formula & symmetry & system & method & remark & formation energy [eV] \\
\hline
rock-salt SnAs & Fm-3m & neutral As vacancy, 32-atom cell, Sn-rich & PBEsol & doubtful & 0.9 \\
Nb2CN & Cmc2_1 & neutral N vacancy (V_N), vs. pure elements, 32 atoms/cell & optPBE-vdW & doubtful: it includes the strain energy of another functional's geometry & 3.5 \\
SrAgIn2 & Cmcm & neutral antisite In on the Ag sublattice (In_Ag), vs. pure elements, 32 atoms/cell & LDA & doubtful: it includes the strain energy of another functional's geometry & -0.2 \\
In3GaAl4Sb8 & Pm & neutral antisite Sb on the In sublattice (Sb_In) (site 2 of 3), vs. pure elements, 32 atoms/cell & HSE06 & doubtful: it includes the strain energy of another functional's geometry & 1.9 \\
Rb2MnI6 & Fm-3m & neutral I vacancy, 36-atom cell, from the pure elements & PET-OMat-S (machine-learned potential) & - & 0.1 \\
Pd2Ni & I4/mmm & neutral Pd vacancy (V_Pd), 27-site supercell, μ_Pd at the Pd-rich limit & r²SCAN & doubtful: the cells may be in different spin or electronic states, so their differences needn't come from the stated change & 1.4 \\
Sc4InAlN6 & Pm & neutral Sc vacancy (V_Sc) (site 1 of 4), vs. pure elements, 24 atoms/cell & PBEsol & - & 9.2 \\
Ti4SnBiN2 & P-6m2 & neutral Bi vacancy, 32-atom cell, from the pure elements & r²SCAN+rVV10 & doubtful & 0.7 \\
Mn3Fe3Pt2Ni4 & P2/m & neutral antisite Ni on the Mn sublattice (Ni_Mn) (next to 4 Mn, 4 Ni and 4 Pt), vs. pure elements, 36 atoms/cell & PBEsol & - & -0.2 \\
TiV2MoN4 & P3m1 & neutral Ti vacancy (Vac_Ti), vs. pure elements, 32 atoms/cell & PBEsol & - & 3.3 \\
Cs2NaVO4 & P2_1/m & neutral Cs vacancy (Vac_Cs) (7-fold site), vs. pure elements, 32 atoms/cell & HSE06 & doubtful: it includes the strain energy of another functional's geometry & 4.9 \\
CaYPd5Ge2 & P4/mmm & neutral Y-on-Ca antisite, 36-atom cell, from the pure elements & r²SCAN & - & -1.2 \\
MgGa2SnO6 & P-3m1 & neutral Mg-on-Ga antisite, 40-atom cell, from the pure elements & LDA & doubtful: it includes the strain energy of another functional's geometry & 0.1 \\
Ti4NbCN4 & R3m & neutral N vacancy (site 1 of 4), 40-atom cell, from the pure elements & r²SCAN & doubtful & 3.0 \\
Ti5Ni5Ge6 & Pm & neutral Ti-on-Ni antisite (site 4 of 4), 32-atom cell, from the pure elements & LDA & doubtful: it includes the strain energy of another functional's geometry & -0.9 \\
ordered Hf0.5Ti0.5Cr2 & F-43m & neutral antisite Hf on the Ti sublattice (Hf_Ti), vs. pure elements, 24 atoms/cell & SevenNet-l3i5 (machine-learned potential) & - & 0.0 \\
MgLa2Y & I-4m2 & neutral La vacancy (V_La) (site 1 of 2), vs. pure elements, 36 atoms/cell & PBEsol & - & 1.5 \\
Y2Pd3CuGa4 & P-4m2 & neutral Pd vacancy (4-fold site), 30-atom cell, from the pure elements & PBEsol & - & 1.5 \\
KBa3Nb4O12 & P4/mmm & neutral Nb vacancy, 40-atom cell, from the pure elements & PET-OMAD-S (machine-learned potential) & - & 3.8 \\
ordered GaTe0.5S0.5 & - & neutral S vacancy (V_S) in a sheet, vs. pure elements, 32 atoms/cell & LDA & doubtful: it includes the strain energy of another functional's geometry & 3.0 \\
LaAl2Si2 & P-3m1 & neutral La vacancy (V_La), vs. pure elements, 45 atoms/cell & LDA & doubtful: it includes the strain energy of another functional's geometry & 3.7 \\
V3Mo2Rh & P4/mmm & neutral V vacancy (next to 4 Mo, 4 Rh and 6 V), 24-atom cell, from the pure elements & r²SCAN & - & 2.4 \\
TiPd14Sn & P4/mmm & neutral Ti-on-Pd antisite (site 3 of 5), 32-atom cell, from the pure elements & PET-OMat-S (machine-learned potential) & - & -2.4 \\
In3Ga2N5 & R3m & neutral N interstitial, 30-atom cell, from the pure elements & r²SCAN+rVV10 & doubtful: it includes the strain energy of another functional's geometry & 2.9 \\